DFT results

AuTe2I (space group Pmma), crystal structure from r²SCAN, cell edges b, c, a in order of increasing length; DFT-PBEsol (remark: without dispersion, so weakly bound layers or chains may lie too far apart; its Fermi surface is small, so slight doping could change this greatly); mean Fermi velocity vF: 4.23 ×10⁵ m/s
acidic Ge–O hydrolysis (cluster: GeCl2(OH)-OGeH3, model for: GeO2, etchant: aq. H3O⁺), with 3 extra explicit water molecules and 1 M etchant, via an associative route; ωB97M-V/SMD//B3LYP-D4 (remark: this method missed its lab check); ΔG of the reactant complex vs. separated reactants (25 °C): 31.5 kJ/mol; Gibbs free energy of the first transition state (Ge-O bond formation) relative to the separated reactants at 25 °C: 50.7 kJ/mol; Gibbs free energy of the first intermediate (adduct) relative to the separated reactants at 25 °C: 50.6 kJ/mol; relative free energy at 25 °C of the adduct formed as the second intermediate, with the sum of the isolated reactants set to zero: 45.7 kJ/mol; G_rel of the 3rd intermediate (adduct, T = 25 °C, zero at isolated reactants): 41.3 kJ/mol; Gibbs free energy of the fourth transition state (Ge-O bond cleavage) relative to the separated reactants at 25 °C: 57.9 kJ/mol
Ti(HCl)(NH2)CpCl adsorbed on N/Ti-terminated TiN(100); rev-vdW-DF2 (remark: close to its periodic image, so may depend on the cell's size; some starts fell apart, so it may be short-lived); Bader charge on the adsorbate (net): -0.55 e; ΔΦ (after minus before adsorption) at one adsorbate per 1.07 nm²: 0.16 eV; highest harmonic vibrational frequency of the adsorbate: 3421 1/cm
gas-phase ion-pair formation e⁻ + MoCp2(OH)2 → MoCp(OH)2⁺ + Cp⁻ + e⁻; r2SCAN-D4//ωB97X-D3(BJ) (remark: not checked against measurements; a ground state's spin is unsure); thermodynamic threshold (T = 0 K): 6.92 eV
Co segregant at the N-terminated Rh(111)/TiN(111) coincidence interface, one solute per 1.00 nm² of interface, lattice-matched at 16:13 surface cells with a 13.9° twist, mismatch strain of -0.4% and -0.4% taken up by TiN; DFT-r2SCAN (remark: not checked against measurements; an idealized interface, with no sites tried inside the TiN; the host has moments that may be an artifact); ΔE_seg (free surface) for a solute moving from a bulk Rh substitutional site onto the TiN fracture surface, negative if bound: -0.78 eV
bcc Mo(110) / 3 atomic planes of Ta-terminated rock-salt TaN(111) / hcp Ru(0001) junction, lowest layer named first, shared in-plane supercell holding 10:9:12 surface cells, peak strain 2.5%, angle between close-packed rows across the lower interface 0°, across the upper 29°; PBEsol + Landauer transport (remark: the same calculation in r2SCAN missed its lab check on sharp joins of pure metals; an idealized interface); AR: 1.62 fΩ m²; mean probability of electron backscattering into the lower Mo for incidence from that side: 63.0 %; mean electron reflectivity seen from the upper Ru: 75.0 %; specific Landauer conductance (per unit area): 0.4273 ×10¹⁵ S/m²
an adlayer of atomic B on Rh(211), 1.07 nm² cell; optB88-vdW//rev-vdW-DF2; adlayer formation energy per adsorbate at 0.9/nm², with gaseous BH3 and H2 as reference states: -1.91 eV
gaseous B2H6⁻, doublet, rearranged, anion of: diborane; ωB97X-D3(BJ) (remark: the ion is at best metastable); B–B distance: 2.086 Å; d_min(B–H): 1.216 Å